DFT results

| formula | space group | method | elastic shear modulus [GPa] | elastic modulus (E) [GPa] |
|---|---|---|---|---|
| hexagonal LaPd2Ga3 | P6/mmm | r2SCAN | 50 | 131 |
| tetragonal ZrMoN | P4/nmm | r2SCAN | 145 | 367 |
| ErFe2Ge2 | I4/mmm | r2SCAN | 58 | 149 |
| monoclinic SrCu(TeO3)2 | C2/c | r2SCAN+U | 23 | 59 |
| orthorhombic Y2Ge | Pnma | r2SCAN | 39 | 99 |
| CuAl2-type Ta2Ni | I4/mcm | r2SCAN+rVV10 | 102 | 267 |
| monoclinic Cd2Sn2SbP3 | C2 | r2SCAN+rVV10 | 27 | 72 |
| trigonal MnTi2S6 | P-3m1 | r2SCAN | 22 | 53 |
| Hf6NiAl2 | P-62m | r2SCAN | 75 | 187 |
| trigonal Ni7Cu2 | P-31m | r2SCAN | 91 | 237 |
| tetragonal ThOs4B4 | P42/n | r2SCAN | 137 | 355 |
| tetragonal Hf3Ir | I-42m | r2SCAN+rVV10 | 35 | 96 |